Simulation summary

Q: What does r2SCAN meta-GGA give for Ta5Nb7 [Cmmm]?
A: The Drude plasma energy ħΩ_p is 7.40 eV, the root-mean-square Fermi velocity is 5.38 ×10⁵ m/s, the figure of merit ρ0λ is 5.11 ×10⁻¹⁶ Ω m², the lowest Drude plasma frequency is 6.55 eV, the maximum plasma frequency is 7.86 eV and the electrical resistivity times electron mean free path (ρ·λ) for transport along the best axis is 4.40 ×10⁻¹⁶ Ω m².

Task: estimate the r2SCAN meta-GGA result for CePdCd [P-62m].
Answer: Bader partial charge averaged over Ce sites 1.41 e, Bader partial charge averaged over Pd sites -1.18 e and Bader partial charge averaged over Cd sites -0.24 e